Simulation summary

Rhodium diffusion by exchange with a vacancy in VN in P-6m2 (substitutional on the N site, paired with V_N) was studied in DFT-r2SCAN (remark: this method missed its lab check; may not be converged with the cell's size; an upper bound), where its activation energy of diffusion at a fixed vacancy concentration equals 2.49 eV. Within DFT-r2SCAN, Rh migration by the vacancy mechanism in Ti5Si3 in P63/mcm (on Ti's site, paired with a vacancy of Ti) (remark: this method missed its lab check) is found to have an activation energy of diffusion at a fixed vacancy concentration of 2.58 eV.